{"formula": "[Hf(C2H3O2)2(OH)4]²⁻ dianion in the aqueous phase", "case": "pentagonal bipyramidal, singlet, ligand bound by 3 carboxyl O; ligand, in any protonation state: acetate", "xc": "B3LYP-D4/C-PCM with 12 explicit outer waters", "average Hf–O(carboxyl) bond length [Å]": 2.316, "mean Hf–O(hydroxo) distance [Å]": 2.093, "number of hydrogen bonds donated to outer-sphere water molecules": 3, "no. of H-bonds accepted from outer H₂O": 12}